formula & space group & system & method & average F–Ga bond length (2 bonds of the defect F, 64-site supercell, single k-point) [angstrom] \\
\hline
zinc-blende GaAs & F-43m & F on As's site, charge +2, C2v symmetry & RPBE at r2SCAN's lattice & 2.114 \\